First-principles data

compound & space group & method & result \\
\hline
Ga$_2$Mg$_3$S$_6$ & R3, No. 146 & HSE06 hybrid DFT & computed band-gap energy 3.2 eV \\
La$_2$NiSb (001) & Pnma, No. 62 & r2SCAN meta-GGA & work function 2.8 eV \\
CdSc$_2$Zr & P4/mmm, No. 123 & r2SCAN meta-GGA & mean imaginary relative permittivity ε″ due to interband transitions in the 800–2500 nm range 37.0; average 700–1350 nm optical absorption per particle volume for a small spherical nanoparticle in water 6.2 μm² per μm³; average 400–700 nm optical absorption per particle volume for a small spherical nanoparticle in water 19.3 μm² per μm³ \\
Fe$_6$Ge$_4$Zr & R-3m, No. 166 & r2SCAN meta-GGA & bulk modulus B 148 GPa \\